1. RhSnSbO$_6$ [P4$_2$nm, No. 102], hole transport: r²SCAN + spin-orbit coupling (remark: The undoped crystal's own electrons and holes change the coefficient by 10 μV/K or more up to 10¹⁸ per cm³ at 900 K, and the second set's often at heavier doping and lower temperature too. Those values hang on the gap, and on giving electrons and holes the same relaxation time. r2SCAN usually makes a gap too narrow. HSE06 gives these bands a gap of 2.64 eV; The holes are so heavy that they may hop rather than move in bands, which the calculation assumes) Seebeck coefficient at 600 K and a carrier concentration of 1e+18 cm⁻³ 843 μV/K, Seebeck coefficient at 600 K and a carrier concentration of 1e+19 cm⁻³ 645 μV/K, Seebeck coefficient at 600 K and a carrier concentration of 1e+20 cm⁻³ 446 μV/K, Seebeck coefficient at 600 K and a carrier concentration of 1e+21 cm⁻³ 247 μV/K